compound	symmetry	theory	result
ScZr2N3	P63mc	r2SCAN	lowest optical vibration at Γ 88 cm⁻¹; highest vibration at Γ, without the longitudinal shift 611 cm⁻¹
Li$_{7}$I$_{8}$	C2/m	r2SCAN+D4	lowest optical vibration at Γ 13 cm⁻¹; highest vibration at Γ, with the longitudinal shift 283 cm⁻¹; least principal static permittivity 14.13
NaRuO$_{3}$	Pnma	r2SCAN	lowest optical vibration at Γ 94 cm⁻¹
Na$_{4}$Cu$_{2}$TiGeO$_{8}$	P$\bar{1}$	r2SCAN+U	lowest optical vibration at Γ 139 cm⁻¹
K$_{2}$NaSbSeS$_{3}$	Cm	r2SCAN+rVV10	lowest optical vibration at Γ 72 cm⁻¹; highest vibration at Γ, with the longitudinal shift 388 cm⁻¹; mean frequency of the polar vibrations 108 cm⁻¹
Zr3SeS5	Pmn21	r2SCAN+rVV10	lowest optical vibration at Γ 30 cm⁻¹; highest vibration at Γ, with the longitudinal shift 404 cm⁻¹; static birefringence 3.10; lowest polar vibration 83 cm⁻¹
Sn$_{7}$Te$_{3}$S$_{10}$Cl$_{8}$	P1	r2SCAN+rVV10	lowest optical vibration at Γ 8 cm⁻¹; highest vibration at Γ, with the longitudinal shift 405 cm⁻¹
Pb$_{4}$MgSeS$_{4}$	P3m1	r2SCAN+rVV10	lowest optical vibration at Γ 25 cm⁻¹; highest vibration at Γ, with the longitudinal shift 420 cm⁻¹; mean frequency of the polar vibrations 80 cm⁻¹
Li$_{2}$VHO$_{2}$	P$\bar{3}$m1	r2SCAN	lowest optical vibration at Γ 198 cm⁻¹
cubic gadolinium digermanate	-	r2SCAN	lowest optical vibration at Γ 59 cm⁻¹
Ba7Bi8O24	R32	r2SCAN+rVV10	lowest optical vibration at Γ -272 cm⁻¹; highest vibration at Γ, without the longitudinal shift 524 cm⁻¹
Mg4Ni6Ge2AsO16	R3m	r2SCAN	lowest optical vibration at Γ 115 cm⁻¹; highest vibration at Γ, without the longitudinal shift 740 cm⁻¹
TiNbVO$_{6}$	Cm	r2SCAN	lowest optical vibration at Γ 40 cm⁻¹
BaSr3Mn4O12	P-6m2	r2SCAN+U	lowest optical vibration at Γ 51 cm⁻¹
BeGaAsTe	P3m1	r2SCAN+rVV10	lowest optical vibration at Γ 50 cm⁻¹; highest vibration at Γ, with the longitudinal shift 550 cm⁻¹; largest principal static permittivity 10.6
Ba$_{3}$La$_{2}$Ge$_{2}$Se$_{4}$	R3m	r2SCAN+rVV10	lowest optical vibration at Γ 41 cm⁻¹; highest vibration at Γ, without the longitudinal shift 175 cm⁻¹
NaLiSn$_{2}$Br$_{3}$Cl$_{3}$	R3	r2SCAN+rVV10	lowest optical vibration at Γ 48 cm⁻¹; highest vibration at Γ, with the longitudinal shift 292 cm⁻¹; mean frequency of the polar vibrations 80 cm⁻¹
CuTiO$_{3}$ (copper(II) titanate)	P$\bar{1}$	r2SCAN+U	lowest optical vibration at Γ 125 cm⁻¹
TiV$_{2}$O$_{6}$	C2/m	r2SCAN+U	lowest optical vibration at Γ 96 cm⁻¹
Sc$_{3}$C$_{4}$	I4/m	PBEsol	lowest optical vibration at Γ 109 cm⁻¹; highest vibration at Γ, without the longitudinal shift 1679 cm⁻¹; root-mean-square frequency of the vibrations 545 cm⁻¹
NaGdTi2O6	Cmcm, no. 63	r2SCAN	lowest optical vibration at Γ -125 cm⁻¹
Li$_{2}$CN$_{2}$ (dilithium cyanamide)	R$\bar{3}$	r2SCAN	lowest optical vibration at Γ 55 cm⁻¹
Mn$_{2}$TiO$_{6}$	C2/m	r2SCAN	lowest optical vibration at Γ 122 cm⁻¹
K$_{3}$Bi$_{3}$Ti$_{4}$V$_{2}$O$_{18}$	P2	r2SCAN	lowest optical vibration at Γ 72 cm⁻¹
Sr10(AsO4)6(O2)	P-3	r2SCAN	lowest optical vibration at Γ 26 cm⁻¹; highest vibration at Γ, without the longitudinal shift 882 cm⁻¹
Li$_{2}$BeF$_{4}$ (dilithium tetrafluoroberyllate)	Cmcm	r2SCAN	lowest optical vibration at Γ 103 cm⁻¹; highest vibration at Γ, without the longitudinal shift 917 cm⁻¹
SrLaGd$_{2}$Cu$_{2}$TaO$_{10}$	P$\bar{1}$	r2SCAN+U	lowest optical vibration at Γ 30 cm⁻¹
SrCu$_{2}$O$_{3}$	Cmmm	r2SCAN+U	lowest optical vibration at Γ 122 cm⁻¹
Cr4Ti5GeO18	P1	r2SCAN	lowest optical vibration at Γ 136 cm⁻¹
InSi$_{2}$P	P2$_{1}$	r2SCAN+rVV10	lowest optical vibration at Γ 70 cm⁻¹; highest vibration at Γ, with the longitudinal shift 490 cm⁻¹; polar coupling factor 1/ε∞ − 1/ε0 0.0095
MgTeS3	R3c	r2SCAN+rVV10	lowest optical vibration at Γ 94 cm⁻¹; highest vibration at Γ, with the longitudinal shift 362 cm⁻¹; mean frequency of the polar vibrations 153 cm⁻¹
Ca$_{4}$Al$_{3}$CrSiBO$_{14}$	P1	r2SCAN+U	lowest optical vibration at Γ 64 cm⁻¹